Computed values

Hf3Zr2TiAg6 in Cmm2; r2SCAN meta-GGA; density ρ 10.21 g/cc; average nearest-neighbour interatomic distance 2.855 Å; cell parameter a 4.836 Å; b 14.53 Å; lattice constant c 6.542 Å; average distance from Zr to its 14 nearest neighbors 3.147 Å
Al2Ag2S3O in C2, monoclinic; DFT (PBEsol); density ρ 4.000 g/cc; average nearest-neighbour interatomic distance 2.102 Å; cell parameter a 11.23 Å; b 5.620 Å; lattice constant c 5.665 Å; ∠(a, c) of the conventional cell 117.5 degrees
Zr2S3OI4 in P1, triclinic; HSE06+D3; density ρ 4.348 g/cc; average nearest-neighbour interatomic distance 2.353 Å; cell parameter a 7.077 Å; b 7.101 Å; lattice constant c 7.799 Å; mean shortest distance from S to any other atom 1.920 Å
Co2La4SiGe3 in Cm, monoclinic; r2SCAN meta-GGA; density ρ 6.646 g/cc; average nearest-neighbour interatomic distance 2.652 Å; cell parameter a 11.20 Å; b 4.177 Å; lattice constant c 11.03 Å; ∠(a, c) of the conventional cell 117.1 degrees
AgKF2 in Pmma, orthorhombic; r2SCAN meta-GGA; density ρ 4.714 g/cc; average nearest-neighbour interatomic distance 2.525 Å; average distance from Ag to its 6 nearest neighbors 2.542 Å; average distance from K to its 6 nearest neighbors 2.541 Å
RhAuGeSeS3 in C2/m, monoclinic; HSE06 hybrid DFT; density ρ 6.826 g/cc; average nearest-neighbour interatomic distance 2.392 Å; cell parameter a 12.41 Å; b 7.262 Å; lattice constant c 7.274 Å; ∠(a, c) of the conventional cell 125.6 degrees
Sb5As3Se12 in Pm; HSE06+D3; density ρ 5.533 g/cc; average nearest-neighbour interatomic distance 2.534 Å; cell parameter a 11.39 Å; b 3.857 Å; lattice constant c 12.16 Å; ∠(a, c) of the conventional cell 90.42 degrees
Mo3CrV10Ti2 in Pmmm, orthorhombic; r2SCAN meta-GGA; density ρ 7.041 g/cc; average nearest-neighbour interatomic distance 2.606 Å; cell parameter a 6.057 Å; b 6.059 Å; lattice constant c 6.072 Å; average distance from Mo to its 8 nearest neighbors 2.639 Å
Ga3Cd3V in R-3m, rhombohedral; r2SCAN meta-GGA; density ρ 7.555 g/cc; average nearest-neighbour interatomic distance 2.762 Å; cell parameter a 5.524 Å; lattice constant c 14.91 Å; average distance from Cd to its 10 nearest neighbors 2.876 Å
HfGeO4 in P21/c; r2SCAN meta-GGA; density ρ 8.064 g/cc; average nearest-neighbour interatomic distance 1.918 Å; cell parameter a 5.497 Å; b 4.632 Å; lattice constant c 5.486 Å; ∠(a, c) of the conventional cell 111.7 degrees
In2Al4N5As in P1, triclinic; r2SCAN meta-GGA; density ρ 4.954 g/cc; average nearest-neighbour interatomic distance 1.980 Å; cell parameter a 5.465 Å; b 5.747 Å; lattice constant c 5.893 Å; average distance from In to its 3 nearest neighbors 2.191 Å
Au2Ba4S4BrCl in P2/m, monoclinic; DFT (PBEsol) (remark: doubtful: the cells may differ in a second way, such as a distortion that only some of them made, so their differences needn't come from the stated change); density ρ 5.044 g/cc; average distance from Br to its 12 nearest neighbors 3.514 Å; average distance from Cl to its 12 nearest neighbors 3.497 Å
Sn4PdNiRu2Ta4 in I-4, tetragonal; HSE06 hybrid DFT; density ρ 11.40 g/cc; average nearest-neighbour interatomic distance 2.604 Å; cell parameter a 6.112 Å; lattice constant c 12.22 Å; average distance from Ni to its 8 nearest neighbors 2.616 Å; average distance from Pd to its 8 nearest neighbors 2.679 Å
AlCo8B3 in P422, tetragonal; r2SCAN meta-GGA; density ρ 7.808 g/cc; average nearest-neighbour interatomic distance 2.113 Å; cell parameter a 5.066 Å; lattice constant c 4.399 Å; average distance from B to its 10 nearest neighbors 2.165 Å; average distance from Al to its 10 nearest neighbors 2.268 Å
CoPt3Se6 in R-3; r2SCAN meta-GGA; density ρ 9.139 g/cc; average nearest-neighbour interatomic distance 2.462 Å; cell parameter a 6.349 Å; lattice constant c 17.46 Å; average distance from Pt to its 7 nearest neighbors 2.634 Å
Mg5Se2S2Te in Cm, monoclinic; HSE06 hybrid DFT; density ρ 3.847 g/cc; average nearest-neighbour interatomic distance 2.601 Å; cell parameter a 12.16 Å; b 5.483 Å; lattice constant c 8.610 Å; ∠(a, c) of the conventional cell 134.9 degrees